{"compound": "Mg3HgS4", "space_group": "Cmmm", "method": "rMGGAC", "remark": "doubtful", "hole effective mass (harmonic mean over directions) [m_0]": 0.520}
{"compound": "Zn6GeO8", "space_group": "Fm-3m", "method": "MVS", "hole effective mass (harmonic mean over directions) [m_0]": 0.853}
{"compound": "orthorhombic Cd2 Hg1 S2 Te1", "space_group": "Imm2", "method": "DFT-r2SCAN", "hole effective mass (harmonic mean over directions) [m_0]": 0.155}
{"compound": "cubic Pt1 Ta1 Tl1", "space_group": "F-43m", "method": "DFT (LDA)", "remark": "doubtful", "hole effective mass (harmonic mean over directions) [m_0]": 0.223}
{"compound": "tetragonal Cu1 Sc1 Si1 Te4", "space_group": "I-4", "method": "DFT-r2SCAN", "hole effective mass (harmonic mean over directions) [m_0]": 1.427}
{"compound": "cubic Au1 Ba2 O6 Y1", "space_group": "Fm-3m", "method": "DFT-r2SCAN", "remark": "doubtful", "hole effective mass (harmonic mean over directions) [m_0]": 2.740}
{"compound": "HgCd2S2Se", "space_group": "I-4m2", "method": "DFT-r2SCAN", "hole effective mass (harmonic mean over directions) [m_0]": 0.206, "G_H [GPa]": 15.59, "Young's modulus (Voigt–Reuss–Hill average) [GPa]": 42.86, "single-crystal elastic constant C11 [GPa]": 84.41, "single-crystal elastic constant C12 [GPa]": 35.89}
{"compound": "Ca2Ga4Se7S", "space_group": "Pm", "method": "DFT-r2SCAN", "remark": "doubtful", "hole effective mass (harmonic mean over directions) [m_0]": 0.644}
{"compound": "orthorhombic F4 Ga1 Li1", "space_group": "Cmmm", "method": "DFT-r2SCAN", "hole effective mass (harmonic mean over directions) [m_0]": 3.144}
{"compound": "monoclinic Cl4 F2 Ge1 Rb2", "space_group": "C2/m", "method": "DFT-r2SCAN", "remark": "doubtful", "hole effective mass (harmonic mean over directions) [m_0]": 1.601}
{"compound": "tetragonal ordered BaI1.5Br0.5", "space_group": "P-4m2", "method": "r²SCAN+D3(BJ)", "hole effective mass (harmonic mean over directions) [m_0]": 0.796, "maximum phonon frequency at Γ (simulation cell) [cm^-1]": 100.2, "mixing enthalpy with respect to Fm-3m BaI2 and Fm-3m BaBr2 [meV/atom]": 19.17}
{"compound": "orthorhombic Au2 Ba1 Se4 Si1", "space_group": "I222", "method": "TM", "hole effective mass (harmonic mean over directions) [m_0]": 0.481}
{"compound": "Pb2Bi2STe4", "space_group": "R3m", "method": "mBEEF", "hole effective mass (harmonic mean over directions) [m_0]": 0.756}
{"compound": "monoclinic Nb1 S4 Sc1", "space_group": "P2/c", "method": "DFT-PBEsol", "hole effective mass (harmonic mean over directions) [m_0]": 0.252, "G_H [GPa]": 16.77, "Young's modulus (Voigt–Reuss–Hill average) [GPa]": 46.79, "Hill-averaged Poisson ratio": 0.396, "polycrystalline longitudinal sound velocity [km s⁻¹]": 5.058}
{"compound": "tetragonal Lu2 Mg1 O6 Si1", "space_group": "I4/m", "method": "DFT-PBEsol", "remark": "doubtful", "hole effective mass (harmonic mean over directions) [m_0]": 2.058}
{"compound": "BaMoO4", "space_group": "Cmcm", "method": "DFT (LDA)", "remark": "doubtful", "hole effective mass (harmonic mean over directions) [m_0]": 5.407}